Computed values

GaIn4NAs4 in I-4, #82, (100) facet, 18.2 Å thick; r2SCAN meta-GGA; average nearest-neighbor distance: 2.341 Å; extent of the slab's atomic coordinates along the surface normal: 17.20 Å; minimum interatomic distance: 2.173 Å
Al4RhLa2Ge2 in I4/mmm, #139, (100) facet, 8.5 Å thick; r2SCAN meta-GGA; average nearest-neighbor distance: 2.685 Å; extent of the slab's atomic coordinates along the surface normal: 6.684 Å; minimum interatomic distance: 2.400 Å
RbLiGeF6 in P312, (11-20) surface, 7.8 Å film; r2SCAN meta-GGA; average nearest-neighbor distance: 1.854 Å; extent of the slab's atomic coordinates along the surface normal: 7.675 Å; minimum interatomic distance: 1.682 Å
PdSe2, (11-20) film, about 8 Å thick, with Sn for the outermost Pd; GGA-PBEsol; average nearest-neighbor distance: 2.511 Å; vertical distance between the top and bottom atoms: 6.235 Å; distance from a substituent to the closest unsubstituted atom of the slab: 2.725 Å
AuNb8 in I4/mmm, #139, (110) facet, 13.7 Å thick; r2SCAN meta-GGA; average nearest-neighbor distance: 2.797 Å; extent of the slab's atomic coordinates along the surface normal: 11.45 Å; minimum interatomic distance: 2.753 Å
SnNi2Y2, (010)-oriented film, t ≈ 11 Å, outermost Ni atoms replaced with Pt; GGA-PBEsol; average nearest-neighbor distance: 2.630 Å; vertical distance between the top and bottom atoms: 10.45 Å; distance from a substituent to the closest unsubstituted atom of the slab: 2.381 Å
HgZn3S3Te in P3m1, (11-20) surface, 10.0 Å film; HSE06 hybrid DFT; average nearest-neighbor distance: 2.371 Å; extent of the slab's atomic coordinates along the surface normal: 9.071 Å; minimum interatomic distance: 2.241 Å
AuPt3 in Pmmm, #47, (110) facet, 9.1 Å thick; r2SCAN meta-GGA; average nearest-neighbor distance: 2.742 Å; extent of the slab's atomic coordinates along the surface normal: 7.273 Å; minimum interatomic distance: 2.714 Å